## Mg2Cd2Zn2SO5 [Cm, No. 8]
SevenNet-l3i5 (machine-learned potential) results
shear modulus (Hill average): 28.38 GPa
Young's modulus (Hill average): 77.25 GPa
highest zone-centre vibration of the computed cell: 584.6 cm⁻¹
energy of mixing from MgCdZnO3 and MgCdZnS3 in the Cmc21 structure: 84.98 meV/atom

## Sn4GeC3 [P-43m, No. 215]
PET-OMAD-S (machine-learned potential) results
shear modulus (Hill average): 52.43 GPa
Young's modulus (Hill average): 133.8 GPa
highest zone-centre vibration of the computed cell: 536.2 cm⁻¹
energy of mixing from SnGe and SnC in the F-43m structure: 186.7 meV/atom

## RbNaH2O2 [Pm, No. 6], neutral F interstitial defect, +1% biaxial epitaxial strain on (001) (ordered-phase indexing), 36-atom simulation cell
LDA results
remark: doubtful
net spin moment of the cell: 0.001 μB
largest spin moment on one atom: 0.002 μB

## (100)-oriented Co2ZrSi2 surface [I4/mmm, No. 139], 3.7 Å thick film
revPBE results
density of states within about 0.2 eV of the Fermi level: 0.951 states/eV per atom

## TiSi [Cmmm], Ni substituting for Si, 1 in 16
r2SCAN results
substitution energy: -0.37 eV

## MgSnO2 [P21/m, No. 11]
PBE results
mean electronic relative permittivity: 4.784
long-wavelength refractive index (mean over directions): 2.187

## Ta2VS6, 2D sheet
PBEsol results
net moment: 0.13 μB/atom

## ordered TaTe1.5S0.5 [P3m1, No. 156]
LDA results
remark: doubtful: it includes the strain energy of another functional's geometry
energy of formation: -0.50 eV/atom

## WSSe, sheet, under -1% of biaxial strain in its plane
r²SCAN+rVV10 results
theoretical widest gap near the Fermi level: 1.912 eV
theoretical gap between filled and empty levels: 1.912 eV

## PbSnO2 [P4/nmm], sheet, 4 layers
LDA results
theoretical band gap: 0.87 eV

## (10-10)-oriented 2H-gold surface, 15.1 Å thick film
r2SCAN results
work function: 5.23 eV
expt.: Au (Fm-3m): work function 5.1 eV (approximate value)

## BiNbTe4 [Imma], (110) surface, 5.7 Å film
MS2 results
electron affinity: 4.59 eV

## Ga2Al3As2P3 [Cm, No. 8]
PBE results
remark: doubtful
mean electron mass: 0.37 m_e

## (0001)-oriented Sn3Bi2 surface [P-3m1, No. 164], 7.0 Å thick film
PBE results
surface energy: 0.14 J/m2

## (10-10)-oriented Sc2Pb surface [P63/mmc, No. 194], 8.9 Å thick film
PBE results
surface energy: 1.00 J/m2

## (10-10)-oriented NiAs-type chromium antimonide surface, 6.8 Å thick film
WC results
net moment: 1.50 μB/atom

## PtPdSi2 [Pmn21], (100) surface, 7.1 Å film
vdW-DF-cx results
remark: doubtful: it includes the strain energy of another functional's geometry
surface energy: 1.87 J/m2

## Nb2W2S5Se3 [P3m1], P substituting for S (site 1 of 5), 1 in 15
GFN1-xTB (tight binding) results
density of states within about 0.4 eV of the Fermi level: 0.597 states/eV per atom

## Sn2Si3Ge5 [C2]
rev-vdW-DF2 results
theoretical widest gap near the Fermi level: 0.271 eV
theoretical gap between filled and empty levels: 0.271 eV

## Pt3Ge2 [Cmcm, No. 63]
MACE-MPA-0 (machine-learned potential) results
energy of formation: -0.44 eV/atom

## HfTiN2Cl2 [Pmm2, No. 25], 2D sheet, 1 monolayer
PBE+D3(BJ) results
remark: doubtful
electron affinity: 5.02 eV

## (100)-oriented CeAuSb2 surface [P4/nmm, No. 129], 8.8 Å thick film
PBEsol results
work function: 3.97 eV

## (010)-oriented YScN2 surface [C2/m, No. 12], 5.0 Å thick film
LDA results
theoretical band gap: 0.17 eV

## (001)-oriented ordered Ge0.5Si0.5O2 surface [P21/c, No. 14], 9.4 Å thick film
LAK results
theoretical smallest direct gap: 3.468 eV